Q: What does HSE06 give for TaNbMo12 intermetallic (R-3) (remark: doubtful: it includes the strain energy of another functional's geometry)?
A: The formation energy referenced to the R-3 phases of NbMo6 and TaMo6 is -0.495 meV/atom.